Calculations on Nb4Co2N [Fd-3m, no. 227] with r²SCAN yield an energy width of the hyperbolic regime of 0.00 eV, a chroma √(a*² + b*²) of 4, a lightness in CIE L*a*b* colour space of 78.2, a CIELAB a* of 3, a b* (yellowness/blueness) of 3 and a minimum plasma frequency over polarization directions of 1.54 eV.
With r²SCAN, we obtain for Ni3Cu5 [Cmmm, no. 65] an energy width of the hyperbolic regime of 0.00 eV, a chroma √(a*² + b*²) of 1, a lightness in CIE L*a*b* colour space of 82.3, a CIELAB a* of 0.00, a b* (yellowness/blueness) of 1 and a minimum plasma frequency over polarization directions of 4.77 eV.
With r2SCAN+rVV10, we obtain for In4Sb3As [P-43m, no. 215] an energy width of the hyperbolic regime of 0.00 eV, a chroma √(a*² + b*²) of 1, a lightness in CIE L*a*b* colour space of 69, a CIELAB a* of 1, a b* (yellowness/blueness) of 1 and a solar absorptance αs (flat surface) of 61 %.
With r²SCAN, we obtain for Fe4Zn9 [I-43m, no. 217] an energy width of the hyperbolic regime of 0.00 eV, a chroma √(a*² + b*²) of 4, a lightness in CIE L*a*b* colour space of 84, a CIELAB a* of 0.00, a b* (yellowness/blueness) of 4 and a minimum plasma frequency over polarization directions of 4.31 eV.
With r2SCAN+rVV10, we obtain for Cu2ZnSnTe3S [Cm, no. 8] an energy width of the hyperbolic regime of 0.00 eV, a chroma √(a*² + b*²) of 3, a lightness in CIE L*a*b* colour space of 62, a CIELAB a* of -2, a b* (yellowness/blueness) of -2 and a solar absorptance αs (flat surface) of 68 %.
Calculations on Nb2CS MAX phase with r²SCAN yield an energy width of the hyperbolic regime of 0.00 eV, a chroma √(a*² + b*²) of 22, a lightness in CIE L*a*b* colour space of 82.4, a CIELAB a* of 1, a b* (yellowness/blueness) of 22 and a minimum plasma frequency over polarization directions of 2.83 eV.
Calculations on InAlBi2 [I-42d, no. 122] with r²SCAN yield an energy width of the hyperbolic regime of 0.00 eV, a chroma √(a*² + b*²) of 4, a lightness in CIE L*a*b* colour space of 69, a CIELAB a* of 4, a b* (yellowness/blueness) of 1 and a solar absorptance αs (flat surface) of 56 %.
With r²SCAN, we obtain for Ta2VC3 [C2/m] an energy width of the hyperbolic regime of 0.00 eV, a chroma √(a*² + b*²) of 8, a lightness in CIE L*a*b* colour space of 72.5, a CIELAB a* of 5, a b* (yellowness/blueness) of 6 and a minimum plasma frequency over polarization directions of 3.11 eV.